Calculated properties

r²SCAN predicts that monoclinic LiNpTi2O8 (C2/m, no. 12) has a mean net atomic charge of Li from Bader analysis of 0.91 e, a mean net atomic charge of Np from Bader analysis of 2.99 e, a mean net atomic charge of Ti from Bader analysis of 2.32 e and a mean net atomic charge of O from Bader analysis of -1.07 e.
r2SCAN+rVV10 predicts that monoclinic Rb3LaBr6 (P21/c, no. 14) has a mean net atomic charge of Rb from Bader analysis of 0.85 e, a mean net atomic charge of La from Bader analysis of 2.02 e and a mean net atomic charge of Br from Bader analysis of -0.76 e.
r2SCAN+U gives monazite-type plutonium(III) phosphate a mean net atomic charge of Pu from Bader analysis of 2.29 e, a mean net atomic charge of P from Bader analysis of 3.87 e and a mean net atomic charge of O from Bader analysis of -1.54 e.
r²SCAN gives orthorhombic Nb3Ru2Ir (Cmmm, no. 65) a mean net atomic charge of Nb from Bader analysis of 1.17 e, a mean net atomic charge of Ru from Bader analysis of -1.05 e and a mean net atomic charge of Ir from Bader analysis of -1.41 e.
r²SCAN predicts that tetragonal RbAuC2 (P4/mmm, no. 123) has a mean net atomic charge of Rb from Bader analysis of 0.85 e, a mean net atomic charge of Au from Bader analysis of 0.12 e and a mean net atomic charge of C from Bader analysis of -0.49 e.
r²SCAN predicts that tetragonal Hf3Pt12Au (P4/mmm, no. 123) has a mean net atomic charge of Hf from Bader analysis of 2.00 e, a mean net atomic charge of Pt from Bader analysis of -0.50 e and a mean net atomic charge of Au from Bader analysis of -0.01 e.
r2SCAN+rVV10 predicts that tetragonal Ra4Fe2S4I5 (I4/m, no. 87) has a mean net atomic charge of Ra from Bader analysis of 1.55 e, a mean net atomic charge of Fe from Bader analysis of 1.00 e, a mean net atomic charge of S from Bader analysis of -1.09 e and a mean net atomic charge of I from Bader analysis of -0.77 e.
r²SCAN predicts that Sc4ZrNi5 (P4/mmm) has a mean net atomic charge of Sc from Bader analysis of 1.49 e, a mean net atomic charge of Zr from Bader analysis of 1.43 e and a mean net atomic charge of Ni from Bader analysis of -1.48 e.
r²SCAN predicts that tetragonal SrPdGe (I41md, no. 109) has a mean net atomic charge of Sr from Bader analysis of 1.41 e, a mean net atomic charge of Pd from Bader analysis of -0.92 e and a mean net atomic charge of Ge from Bader analysis of -0.49 e.
r²SCAN gives cubic Nb6RhPd (Pm-3, no. 200) a mean net atomic charge of Nb from Bader analysis of 0.57 e, a mean net atomic charge of Rh from Bader analysis of -1.79 e and a mean net atomic charge of Pd from Bader analysis of -1.62 e.
r²SCAN predicts that orthorhombic Ni2RuPt3 (Cmmm, no. 65) has a mean net atomic charge of Ni from Bader analysis of 0.38 e, a mean net atomic charge of Ru from Bader analysis of 0.40 e and a mean net atomic charge of Pt from Bader analysis of -0.39 e.
r²SCAN predicts that orthorhombic CsAu (cesium auride) (Cmcm, no. 63) has a mean net atomic charge of Cs from Bader analysis of 0.74 e and a mean net atomic charge of Au from Bader analysis of -0.74 e.
r²SCAN predicts that orthorhombic Cr2NiPd6 (Fmmm, no. 69) has a mean net atomic charge of Cr from Bader analysis of 0.96 e, a mean net atomic charge of Ni from Bader analysis of 0.15 e and a mean net atomic charge of Pd from Bader analysis of -0.35 e.
r²SCAN gives trigonal Th2CH (P3m1, no. 156) a mean net atomic charge of Th from Bader analysis of 1.45 e, a mean net atomic charge of C from Bader analysis of -2.10 e and a mean net atomic charge of H from Bader analysis of -0.81 e.
r2SCAN+rVV10 predicts that trigonal Ge2As2Se5 (P-3m1, no. 164) has a mean net atomic charge of Ge from Bader analysis of 0.72 e, a mean net atomic charge of As from Bader analysis of 0.60 e and a mean net atomic charge of Se from Bader analysis of -0.53 e.
r2SCAN+rVV10 predicts that triclinic C18H12Cl2MnN6 (P-1, no. 2) has a mean net atomic charge of Mn from Bader analysis of 1.43 e, a mean net atomic charge of C from Bader analysis of 0.37 e, a mean net atomic charge of N from Bader analysis of -1.31 e, a mean net atomic charge of H from Bader analysis of 0.10 e and a mean net atomic charge of Cl from Bader analysis of -0.75 e.
r²SCAN predicts that Ca3Cu4Ga2 (C2/m) has a mean net atomic charge of Ca from Bader analysis of 1.35 e, a mean net atomic charge of Cu from Bader analysis of -0.70 e and a mean net atomic charge of Ga from Bader analysis of -0.63 e.
r²SCAN predicts that rhombohedral Sc4MgCu2Au (R-3m, no. 166) has a mean net atomic charge of Sc from Bader analysis of 1.43 e, a mean net atomic charge of Mg from Bader analysis of 1.12 e, a mean net atomic charge of Cu from Bader analysis of -2.29 e and a mean net atomic charge of Au from Bader analysis of -2.27 e.
r²SCAN gives monoclinic TmMoO4F (P21/c, no. 14) a mean net atomic charge of Tm from Bader analysis of 2.33 e, a mean net atomic charge of Mo from Bader analysis of 2.78 e, a mean net atomic charge of O from Bader analysis of -1.08 e and a mean net atomic charge of F from Bader analysis of -0.80 e.
r²SCAN predicts that Ho5Rh3 (P63/mcm) has a mean net atomic charge of Ho from Bader analysis of 1.26 e and a mean net atomic charge of Rh from Bader analysis of -2.11 e.
r²SCAN predicts that TmMoO4Cl (C2/m) has a mean net atomic charge of Tm from Bader analysis of 2.28 e, a mean net atomic charge of Mo from Bader analysis of 2.78 e, a mean net atomic charge of O from Bader analysis of -1.08 e and a mean net atomic charge of Cl from Bader analysis of -0.74 e.
r²SCAN gives orthorhombic CdTiO3 (cadmium titanate) (Pmc21, no. 26) a mean net atomic charge of Cd from Bader analysis of 1.36 e, a mean net atomic charge of Ti from Bader analysis of 2.35 e and a mean net atomic charge of O from Bader analysis of -1.24 e.
r2SCAN+rVV10 gives rhombohedral K3Na3GeI8 (R-3m, no. 166) a mean net atomic charge of K from Bader analysis of 0.82 e, a mean net atomic charge of Na from Bader analysis of 0.87 e, a mean net atomic charge of Ge from Bader analysis of 0.79 e and a mean net atomic charge of I from Bader analysis of -0.73 e.
r²SCAN gives trigonal Cs2ZrF6 (cesium hexafluorozirconate) (P-3m1, no. 164) a mean net atomic charge of Cs from Bader analysis of 0.94 e, a mean net atomic charge of Zr from Bader analysis of 2.85 e and a mean net atomic charge of F from Bader analysis of -0.79 e.